DFT results

Formula; Symmetry; System; experiment; Functional; Remark; Result
cubic perovskite SrCoO₃; -; -; -; r²SCAN; -; B0 158 GPa
AgIn4AlSe8; P-42m; -; -; r2SCAN+rVV10; -; net magnetic moment μ 0.0 μB/atom
Cs3AuSn4; Pmmn; (110) surface; -; r²SCAN; may be polar; specific surface energy 0.2 J m-2
actinium gallium oxide AcGaO₃; Pm3̄m, #221; -; -; r²SCAN; -; "volumetric mass density 9.33 g/cc; formation energy with respect to competing phases -43 meV per atom; cohesive energy 5.94 eV per atom"
Ge1 S2; P2₁/c, #14; -; Ge1 S2 (phase not stated): formation enthalpy -125.4 kJ/mol (298 K); rev-vdW-DF2; -; formation energy from the elements -0.3 eV per atom
intermetallic URhGa; P6̄2m, #189; (112̄1)-oriented surface; -; r²SCAN; -; "H adsorption energy (r2SCAN) -0.59 eV; O adsorption energy (r2SCAN) -2.44 eV; r2SCAN-calculated ΔΔE_ads(H − O) 1.84 eV"
In2 S1 Te2; R3m, #160; -; -; r2SCAN+rVV10; -; "volumetric mass density 5.52 g/cc; formation energy with respect to competing phases 47 meV per atom; cohesive energy 3.17 eV per atom"
B1 YTe; -; -; -; r2SCAN+rVV10; -; formation energy from the elements -1.5 eV per atom
barium tin phosphide Ba₃Sn₂P₄; P2₁/c, #14; -; -; r2SCAN+rVV10; -; "shear modulus 25 GPa; tensile modulus 64 GPa"
lithium yttrium sulfide Li₅YS₄; P2/m, #10; (201)-oriented surface; -; r²SCAN; -; specific surface energy 0.5 J m-2
cadmium zinc rhodium telluride Cd₈Zn₃RhTe₁₂; P1, #1; -; -; r2SCAN+rVV10; -; net magnetic moment μ 0.0 μB/atom
cobalt silicide Co₅Si; Pmmn, #59; -; -; r²SCAN; -; "maximum local magnetic moment 1.81 μ_B; μ_0M_s 1.48 T; magnitude of the spin polarization at the Fermi level 58 %; energy of the lowest non-ferromagnetic order relative to the ferromagnetic state 52 meV per magnetic atom"
ordered Hg₀.₂₅Cd₀.₇₅Te; I4̄2m, #121; carbon interstitial; -; r2SCAN+rVV10; -; "binding energy (BE) of one additional C atom -5.33 eV; ΔV on adding one C atom 14.2 Å3; Δμ_tot of the cell upon incorporation of a single C atom 2 μ_B"
AgCuHgGeTe4; I-4; -; -; r2SCAN+rVV10; -; net magnetic moment μ 0.0 μB/atom
samarium indium sulfide SmInS₃; Pmc2₁, #26; -; -; r²SCAN; -; volume 23 Å^3/atom
BaErAl3SiO3N4; P63mc; -; -; r2SCAN+rVV10; -; "volumetric mass density 5.35 g/cc; formation energy with respect to competing phases 19 meV per atom"